DFT results

Q: What does EAM (force field) give for Pt₂Au (P-3m1)?
A: The mean atomic volume is 16 Å3/atom.

Q: What does LDA give for In₂Al₂PAs₃ (P-4m2)?
A: The formation energy is -0.3 eV atom⁻¹.

Task: estimate the r2SCAN result for Zn₂Sn₂PAs₃ (C2).
Answer: harmonic average of the effective mass of holes over crystal directions 0.104 m0 and highest Gamma-point phonon wavenumber of the calculated cell 322.3 1/cm

Task: estimate the PBEsol result for CdHg₂MgS₄ (Cm).
Answer: mean atomic volume 24 Å3/atom

Q: What does LDA give for MgHg₃Zn₂S₂Se₄ (P1) (remark: doubtful: the gap is so narrow that the bands may be inverted)?
A: The harmonic average of the effective mass of holes over crystal directions is 0.103 m0.

Task: estimate the PBEsol result for Ga4B3P7 (R3m) (remark: without LO-TO splitting).
Answer: highest-frequency Γ mode without LO–TO splitting 725 1/cm

Task: estimate the MACE-MPA-0 (machine-learned potential) result for Ge₁₁C (P3m1) (remark: without LO-TO splitting).
Answer: highest-frequency Γ mode without LO–TO splitting 466 1/cm

Task: estimate the r2SCAN result for Sn₇Ge₆PbSi₂ (Pm).
Answer: formation energy 0.1 eV atom⁻¹